free-standing Hf0.5Zr0.5O2 slab (parent phase: tetragonal P42/nmc, orientation: (101), cation layers: 3), indexing cell 3.6 × 3.6 × 5.2 Å, Hf–Zr alternating-plane order, in-plane strain relaxed, as-cut areas, bare faces / r2SCAN on r2SCAN+rVV10 geometries (remark: not checked against measurements) / specific surface energy (mean of both faces): 1.00 J m⁻²
Co in Fm-3m, (223) surface, unreconstructed, vicinal to (111) / DFT-PBEsol (remark: not checked against measurements) / specific surface energy: 2.75 J m⁻²; vs measured: Co (Fm-3m): mean surface energy 2.282 J/m² (high temperature, near melting point)